First-principles data

- β-silicon nitride, Si-site vacancy, charge -3, spin 1/2, about Cs symmetry, nucleus: N with 3 Si at 1.72 to 1.78 Å, 2.83 Å from the atom with the most spin: HSE06 principal component of A(¹⁴N) with the smallest absolute value 2.80 MHz, ¹⁴N HFC principal value A_ii (second largest in magnitude) 2.88 MHz, largest-magnitude principal component of the nitrogen-14 hyperfine interaction 5.29 MHz, core spin-polarisation contribution to the ¹⁴N Fermi contact term -0.60 MHz
- Si2N2O (Cmc21), Cu on Si's site, charge -1, spin 1, about C1 symmetry, nucleus: N with 2 Si at 1.68 to 1.69 Å and 1 Cu at 1.91 Å, 1.91 Å from the atom with the most spin: HSE06 principal component of A(¹⁴N) with the smallest absolute value 19.1 MHz, ¹⁴N HFC principal value A_ii (second largest in magnitude) 19.7 MHz, largest-magnitude principal component of the nitrogen-14 hyperfine interaction 36.8 MHz, core spin-polarisation contribution to the ¹⁴N Fermi contact term -5.33 MHz
- wurtzite gallium nitride (P6_3mc), interstitial Ti, charge +1, spin 3/2, about C3v symmetry, nucleus: N with 4 Ga at 1.92 to 2.05 Å and 1 Ti at 2.18 Å, 2.18 Å from the atom with the most spin, mean of 3 alike: HSE06 (remark: the ground state is unsure) principal component of A(¹⁴N) with the smallest absolute value 0.26 MHz, ¹⁴N HFC principal value A_ii (second largest in magnitude) 2.45 MHz, largest-magnitude principal component of the nitrogen-14 hyperfine interaction 3.54 MHz, core spin-polarisation contribution to the ¹⁴N Fermi contact term -1.68 MHz